DFT results

We ran PBEsol ΔSCF on r2SCAN+rVV10 geometries on a Cl atom (in Cl3Si; bonded to Si) of reacted SiCl4 (split into Cl3Si (on Si and Ti) and Cl (on Ti)) on bare C54-TiSi2(001) (coverage 0.64 per nm²) (remark: not checked against measurements; the thin slab distorts; the surface is metastable, as it has a lower form; other products may be lower) and found that its core-level Cl 2p3/2 binding-energy shift (relative to Cl bonded to Si in gaseous SiCl4, after adding the adsorbate-free surface's work function) is -2.92 eV.
We ran PBE0-D3(BJ)/SMD//B3LYP-D4 on the aqueous cleavage of the Si-O bond of Si(OH)F2-OSiH3 (a cluster model of SiO2) by water (helped by acetic acid) (3 further explicit waters, etchant at 1 mol/L, associative path) (remark: this method missed its lab check) and found that its Gibbs energy of the third intermediate relative to the separated reactants (adduct, 25 °C) is 40.8 kJ/mol and its Gibbs energy of the product complex relative to the separated reactants (25 °C) is 15.6 kJ/mol.
We ran transition-state theory on r2SCAN+rVV10 on the reaction PhSH → SPh* + H* (by S-H scission; PhSH = benzenethiol) on amorphous Al2O3 with 7.2 OH per nm² (1.11 nm² cell, gas at 10 Pa) (remark: this method missed its lab check on sticking probabilities; one patch of a glass that a learned potential made; the slab has a lower form; with estimated vibrations) and found that its log10 of the prefactor of the reaction from the adsorbed state in s⁻¹ (250 °C) is 11.2 and its log10 of the rate constant of the reaction from the adsorbed state in s⁻¹ (250 °C) is 4.5.
We ran HSE on V_O near the a-SiO<sub>2</sub>/a-InGaZnO<sub>4</sub> interface, model 2 (1.3 Å into the amorphous InGaZnO4 from interface 2, at a site bonded to 2 In + 1 Zn) (remark: one site in one model; one charge is only metastable; the glass itself may hold the carrier; a lower structure may be missing; this method missed its lab check) and found that its transition level above valence band of amorphous InGaZnO4 (+2/0) is 2.74 eV, its transition level below conduction band of amorphous InGaZnO4 (+2/0) is -0.12 eV, its transition level above valence band of amorphous SiO2 (+2/0) is 3.48 eV and its transition level below conduction band of amorphous SiO2 (+2/0) is 3.99 eV.
We ran LC-ωPBE-D3(BJ)/SMD//B3LYP-D4 on aqueous-phase rupture of the Si–O linkage by the HF/H<sub>3</sub>O⁺ pair in aluminum silicate modeled as the cluster Si(OH)<sub>3</sub>-OAl(OH)<sub>2</sub>(H<sub>2</sub>O) (3 further explicit waters, etchant at 1 mol/L, its parts already together, associative path) (remark: this method missed its lab check; includes the metal's uptake of water; the metal may hold too few waters; forms with a further bridge, which can be much lower, were left out) and found that its Gibbs energy of the reactant complex relative to the separated reactants (25 °C) is -43.0 kJ/mol, its Gibbs energy of the first transition state relative to the separated reactants (Si-F forms, 25 °C) is 0.8 kJ/mol, its Gibbs energy of the first intermediate relative to the separated reactants (adduct, 25 °C) is -5.1 kJ/mol, its Gibbs energy of the second transition state relative to the separated reactants (H transfer, 25 °C) is 15.5 kJ/mol, its Gibbs energy of the second intermediate relative to the separated reactants (adduct, 25 °C) is -18.4 kJ/mol and its Gibbs energy of the third transition state relative to the separated reactants (Si-O breaks, 25 °C) is -2.8 kJ/mol.
We ran TASK on r2SCAN geometries on P6_3mc ZnO with a substitutional Mo_Zn concentration of 8.8×10²⁰ cm⁻³ (2.08% of Zn sites) (periodic array of neutral dopants, at the undoped r2SCAN lattice, no spin-orbit coupling) (remark: the same calculation in HSE06 missed its lab check; the Fermi level is uncertain) and found that its Fermi level above the valence band edge is 3.375 eV and its rise of the absorption edge is 1.487 eV.
We ran HSE06 on r2SCAN geometries on a Ga atom (bonded to 5 O at 1.80 to 2.14 Å) in amorphous In-Ga-Zn oxide (In:Ga:Zn = 2:1:1) (defect-free, quenched sample 2) (remark: such values missed their lab check; a learned potential made the glass) and found that its quadrupole coupling C_Q of ⁷¹Ga is 17.1 MHz.
We ran ωB97X-D3(BJ) on gaseous MoCpF⁻ (doublet, anion of: (cyclopentadienyl)fluoromolybdenum) and found that its Hirshfeld charge on the Mo atom is 0.06 e, its Hirshfeld charge on the cyclopentadienyl ligand is -0.67 e, its Hirshfeld charge on the F atom is -0.39 e, its Hirshfeld spin population on the Mo atom is 0.87, its Hirshfeld spin population on the cyclopentadienyl ligand is 0.13 and its Hirshfeld spin population on the F atom is 0.00.
When tricarbonyl(trimethylenemethane)ruthenium adsorbed on a full inhibitor layer of tris(dimethylamino)(methyl)silane (bound by SiMe(NMe2)3 + H* → SiC5H15N2* + C2H7N; 1.4 per nm²), less one molecule per cell, on amorphous SiO<sub>2</sub> surface bearing 4.1 OH groups per nm² (1.45 nm² cell) is calculated with transition-state theory on r2SCAN+rVV10 (remark: not checked against measurements; one patch of a glass that a learned potential made; the slab has a lower form; with estimated vibrations), the Arrhenius activation energy of molecular desorption (250 °C) is 0.69 eV, the log10 of the prefactor of molecular desorption in s⁻¹ (250 °C) is 17.6, the log10 of the rate constant of molecular desorption in s⁻¹ (150 °C) is 9.3, the log10 of the rate constant of molecular desorption in s⁻¹ (250 °C) is 10.9 and the log10 of the rate constant of molecular desorption in s⁻¹ (350 °C) is 12.0.
We ran r2SCAN+rVV10 on the reaction Ga* + 3 F* + 3 SiI4(g) → Ga vacancy + GaI3(g) + 3 SiFI3(g) at a top Ga atom (originally bonded to 5 F) on GaF3(01-12) at its fivefold site (2.01 nm² cell) (remark: this method missed its lab check on which materials etch) and found that its overall reaction energy per atom removed is 1.32 eV.
We ran scalar-relativistic r2SCAN on the H–Sc pair (neutral atoms, isolated) (lowest electronic state found, classical scattering by the repulsive part of the potential, Sc striking H at rest, by laboratory energy) (remark: not checked against measurements) and found that its nuclear stopping cross section (at 4560 eV) is 159 eV Å², its nuclear stopping cross section (at 13680 eV) is 208 eV Å², its nuclear stopping cross section (at 45599 eV) is 208 eV Å² and its nuclear stopping cross section (at 136797 eV) is 165 eV Å².
When perovskite SrHfO3 with 6 Ca for Sr in 8 formula units (one quasi-random cell, stress-free, space group P21/m, pseudocubic axes a ≤ b ≤ c, single domain at 0 K and fixed strain) is calculated with LDA (remark: the same calculation in r2SCAN+rVV10 missed its lab check), the mean static permittivity is 28.4, the static permittivity along a is 35.5, the static permittivity along b is 26.4 and the static permittivity along c is 23.2.
We ran harmonic transition-state theory on RPBE//rev-vdW-DF2 on *CCO → *C2 + *O over Rh(211) and found that its log10 of the forward rate constant in s⁻¹ (200 °C) is -10.4, its log10 of the forward rate constant in s⁻¹ (300 °C) is -6.5, its log10 of the forward rate constant in s⁻¹ (400 °C) is -3.7 and its log10 of the backward rate constant in s⁻¹ (300 °C, per site at unit coverages) is -4.1.
When interstitial H next to interstitial H in HfSiO4 in I41/amd (charge 0, atom: O with 1 Si at 1.62 Å and 2 Hf at 2.21 to 2.28 Å, 1.9 Å from the defect) is calculated with r2SCAN ΔSCF (remark: such values missed their lab check), the core-level O 1s binding-energy shift (relative to the perfect crystal) is -0.39 eV, the initial-state part of the O 1s shift (relative to the perfect crystal) is -0.34 eV and the final-state (screening) part of the O 1s shift (relative to the perfect crystal) is -0.05 eV.
When the Cl–vacancy complex in cubic Pt in Fm-3m (Cl next to 9 Pt) is calculated with r²SCAN (remark: run without spin, though r2SCAN would give the crystal moments; rough, from a coarse k-mesh), the relaxation volume is 5.5 Å³.
When a single N atom inserted into amorphous Ta<sub>36</sub>Si<sub>14</sub>N<sub>50</sub> (mean over cells, without zero-point energy) is calculated with RPBE on rescaled r2SCAN geometries (remark: not checked against measurements; the glass itself settled at a site, which makes this unsure; a saddle's energy may be too low, if the glass itself settled; a cell of the glass isn't fully settled; exchange with the host's own atoms wasn't searched, and may be easier; for H in metallic glasses such barriers are mostly above the measured ones; a learned potential made the glass), the activation energy of diffusion is 2.61 eV.